SevenNet-0 (machine-learned potential) run on ZrTiSe3Te (Pm), Sn_Ti, 1/4 substitution (remark: doubtful: it includes the strain energy of another functional's geometry) finished: substitution energy = 2.07 eV
PBE run on Ta4WTiC6 (C2/m), (010)-oriented surface, 14.1 Å thick layer finished: surface formation energy = 3.30 J m-2